Calculated properties

Crystal & Symmetry & Case & Functional & Length of the most stretched Cu–Cu bond at 6.1% shear strain [Å] & Length of the most stretched Cu–Cu bond at 7% shear strain [Å] \\
\hline
ZnCu & Pm3̄m & in shear on (110) along [1-11], other stresses relaxed & r2SCAN & 3.049 & 3.071 \\